Calculated properties

Task: estimate the revPBE+D3(BJ) result for CuAu-ordered InGaP2.
Answer: volume 22 Å³ per atom

Q: What does PET-OMAD-S (machine-learned potential) give for delta′-niobium mononitride ((10-10)-plane biaxial strain: -3%, cell clamped out of plane)?
A: The lowest optical phonon at the zone centre (negative if imaginary) is 202.3 cm⁻¹.